Computed values

wurtzite GaN [P63mc], Cd on Ga's site next to interstitial F, charge -1, C1 but nearly Cs symmetry, local vibrational mode: the 2nd highest of 8, mostly of atoms other than the defect's F by RPBE at r2SCAN's lattice -> harmonic vibrational frequency 784 1/cm
Ru [P63/mmc], ordered alloy with Sb on 1 of 16 Ru sites, neutral Ru15Sb cell of symmetry P-6m2, in tension along [0001], other stresses relaxed by r2SCAN (remark: run without spin, though a magnetic state lies lower at the highest stress) -> dilatation at 1% applied strain in tension 0.5 %, dilatation at 2.5% applied strain in tension 1.3 %, dilatation at 5% applied strain in tension 2.8 %, dilatation at 7.5% applied strain in tension 4.4 %, dilatation at 8.8% applied strain in tension 5.2 %, dilatation at 10% applied strain in tension 6.0 %